crystal & symmetry & case & theory & remark & result \\
\hline
LaF$_{3}$(0001) & - & ligand transfer F* + SiBr(CH3)3 → Br* + SiF(CH3)3, which hands Br to a top La atom (originally bonded to 9 F), in-plane supercell area: 1.33 nm2 & r2SCAN+rVV10 & not checked against measurements & energy of adsorption before the reaction step (negative if bound) -0.64 eV; net reaction energy including product desorption, relative to the separated reactants -0.65 eV; reaction energy before product desorption, relative to the separated reactants -0.37 eV \\
HfO$_{2}$(001) (monoclinic, hydroxylated, bridging OH at 7.6 nm⁻²) & - & Cl atom (bonded to Hf of the surface; accepting an H bond from O) of reacted HCl (split into Cl (on Hf) and H (on O)), areal coverage of 0.95 per square nanometer & r2SCAN on r2SCAN+rVV10 geometries & other products may be lower & Bader charge on Cl in the ground state -0.72 e; Bader charge on Cl in the core-hole state, including the charge of the hole 0.04 e; extra electrons in the adsorbate's Bader volumes with the core hole relative to the ground state (overestimate of charge transfer) 0.23 \\
clean Mo(110) & - & loss peak (mostly the C-H stretch of CH3 bonded to N; the higher in wavenumber of 2 such) in the infrared difference spectrum (after less before, reacting groups only, field normal to the surface, 20 cm-1 line width) of the step NMe2* → NMe* + CH3* (earlier: NMe2 is adsorbed alone), slab model with a cell area of 1.1 nm² & r2SCAN+rVV10 & such values missed their lab check in r2SCAN+rVV10; the product may have lower forms & vibrational frequency in the harmonic approximation 2982 1/cm \\
silicon vacancy close to the Si(001)/Si$_{2}$N$_{2}$O interface & - & 7.8 Å from interface 1 into the Si, bonded to 4 Si atoms & HISS & one site in one model; shallow levels aren't counted; a nearby site is lower; a lower state of another sort isn't counted & preferred charge state for a Fermi level at the Si valence-band edge 2 e; stable charge state with the Fermi level at the conduction band minimum of Si -2 e \\
gas-phase reaction TaCl$_{2}$F$_{3}$ + HCl → TaCl$_{3}$F$_{2}$ + HF & - & - & ωB97X-D3(BJ) & - & ΔS‡(298 K, 1 bar) relative to separated reactants on the singlet surface -151.3 J/(mol K); ΔZPE‡ (singlet, relative to separated reactants) 1.0 kJ/mol \\
alpha-AlF$_{3}$ (01$\bar{1}$2), 5-fold coordinated site & - & reaction Al(N2H4)2* + 3 F* → Al vacancy + AlF3(N2H4)2(g) at a top Al atom (originally bonded to 5 F), in-plane supercell area: 1.92 nm2 & HSE06-D3(BJ)//r2SCAN+rVV10 & not checked against measurements; a state may be metastable & desorption energy of the etching product 5.49 eV \\
Al1 In1 P2 & P$\bar{4}$m2, tetragonal & Nb atom occupying an Al lattice site & HSE & - & E$_{ZPL}$ (electron capture, initial charge +1) 1.48 eV; relaxation energy for electron capture in charge state +1 0.16 eV; mean phonon energy E$_{ph}$ for capture of an electron by the +1 charge state 39 meV; lower limit on the Huang–Rhys factor for electron capture by a center of charge +1 4.0; classical activation energy for non-radiative electron capture by a centre of charge +1 2.81 eV; free-to-bound emission peak (radiative electron capture, initial q = +1) 1.32 eV \\
gallium zinc oxide (amorphous, 2 Ga per 1 Zn) & - & O atom (bonded to 3 Ga; 3.64 Å from the defect) (the higher in coupling of 2 such) at interstitial H (charge +1; as a hydroxyl; nearest metals Ga at 2.3 Å, Ga at 2.4 Å, Ga at 2.6 Å, Ga at 3.3 Å and Ga at 3.3 Å) & HSE06 on r2SCAN geometries & such values missed their lab check; a learned potential made the glass & ¹⁷O quadrupole coupling C_Q (eQV_zz/h) 5.09 MHz \\